Calculations on Nb2Fe3Si (P63/mmc) with r2SCAN yield a heat of formation of -0.3 eV atom⁻¹.
Calculations on BaVCoAs2 (P4/nmm) with r2SCAN yield a net magnetic moment μ of 0.0 μB per atom.
Calculations on Zr5GaGe3 (Cmcm) with r2SCAN yield a net magnetic moment μ of 0.0 μB per atom.
With r2SCAN+rVV10, we obtain for PrMgAl4 (F-43m) a heat of formation of -0.2 eV atom⁻¹.
Calculations on CaLuAlO4 (I4mm) with r2SCAN yield a cell volume per atom of 11 Å³ per atom.
With HSE06, we obtain for B8Se12S3I6 (P63/m) a calculated band-gap energy of 2.1 eV.
Calculations on CoF3 (P4/mbm) with r2SCAN+U yield a heat of formation of -2.1 eV atom⁻¹. Measurements on CoF3 (R-3c) find a formation enthalpy of -811.2 kJ/mol, or -2.102 eV/atom (298 K).
Calculations on Ag2CuPS4 (Pmn21) with DD-r2SCANH with spin-orbit coupling yield a calculated band-gap energy of 2.4 eV.
Calculations on CaMnO3 (Pnma) with HSE06 yield a band gap narrowing due to parallel spin alignment (HSE06) of 0.36 eV and a FM-state bandgap (HSE06) of 1.85 eV.
With r2SCAN+D4, we obtain for Li4BiSe2I3 (R-3m) a cell volume per atom of 25 Å³ per atom.
Calculations on Cs4NiAu2O2 (I4/mmm) with PBE yield a heat of formation of -0.8 eV atom⁻¹.
With r2SCAN+rVV10, we obtain for MgSeO3 (Pnma) a D_calc of 4.48 g/cm³, a ΔE vs. competing phases of 17 meV atom⁻¹ and an atomization energy per atom of 4.43 eV atom⁻¹.
Calculations on Rb3Mn2O8 (R-3m) (double counting: following, kelvin: 600) with PBEsol+DMFT at 600 K, paramagnetic yield a DMFT spectral gap in the paramagnetic state of 0.0 eV, a DMFT mass renormalization of 1.3, a Sommerfeld coefficient γ per formula unit from DMFT of 50.1 mJ/(mol K²), a largest persistent on-site moment along one axis in the paramagnetic DMFT solution of 0.5 μ_B and a largest equal-time local moment ⟨m_z²⟩^(1/2) from dynamical mean-field theory (DMFT) of 1.81 μ_B.
Calculations on MnTlAs (P4/nmm) with r2SCAN yield a cell volume per atom of 25 Å³ per atom.
With r2SCAN, we obtain for CsAsTeO6 (Imma) a D_calc of 5.96 g/cm³, a ΔE vs. competing phases of 33 meV atom⁻¹ and an atomization energy per atom of 3.91 eV atom⁻¹.
Calculations on MnBrCl2 (Immm) with r2SCAN+U yield a net magnetic moment μ of 0.0 μB per atom.
Calculations on NiMn(OH)6 (P1) with r2SCAN+U+rVV10 yield a cell volume per atom of 7 Å³ per atom.
Calculations on Mo2CrSi6 (Fmmm) with r2SCAN yield a net magnetic moment μ of 0.0 μB per atom.
With r2SCAN, we obtain for LuZr4Pb3Se (P-31m) a heat of formation of -0.7 eV atom⁻¹.
With r2SCAN+U, we obtain for MnRuO4 (I41md) (remark: the magnetic order is undecided) a Js of 0.00 T and an absolute DOS spin polarization at EF of 0.0 %.
Calculations on La3C14 (C2/m) with r2SCAN yield a heat of formation of -0.2 eV atom⁻¹.
With PBE, we obtain for UHfTe3 (Cmcm) a heat of formation of -0.6 eV atom⁻¹.
Calculations on La3AgCd3Sn2(11-21) (P-62m) with r2SCAN yield a surface energy γ of 0.9 J m⁻².
Calculations on VIrSi (Pnma) (spin-restricted) with r2SCAN yield a cell volume per atom of 14 Å³ per atom.